Simulation summary

crystal; symmetry; system; functional; remark; isotropic ¹⁴N hfcc [MHz]; ¹⁴N dipolar HFCC A_dip (A∥ = A_iso + 2A_dip) [MHz]
wurtzite AlN; P63mc; Ta on Al's site, charge -1, spin 3/2, about Cs symmetry, nucleus: N with 3 Al at 1.82 to 1.86 Å and 1 Ta at 2.08 Å, 2.08 Å from the atom with the most spin, mean of 2 alike; r2SCAN on HSE06 geometries; "sensitive to the k-mesh; in a test radical the isotropic part was over 25% off the all-electron value"; 4.67; -0.97